Task: estimate the DFT-HSE06 result for the F interstitial next to substitutional vanadium on the Si site in 4H-SiC (P6_3mc, #186) (4H polytype, charge +1, spin 1/2, on the quasi-cubic site of Si, about C1 symmetry, nucleus: V with 1 F at 1.85 Å, 4 C at 1.91 to 2.14 Å and 3 Si at 2.52 to 2.57 Å, part of the defect and with the most spin) (remark: transition-metal guests' couplings missed their lab check; the orbital term is left out, and may be large).
Answer: ⁵¹V HFC tensor eigenvalue with the smallest absolute value 20.2 MHz, middle ⁵¹V HFC tensor eigenvalue (sorted by absolute value) -55.7 MHz, ⁵¹V principal hyperfine parameter A_ii of greatest magnitude -285 MHz and core spin-polarization contribution to A_iso(⁵¹V) -237 MHz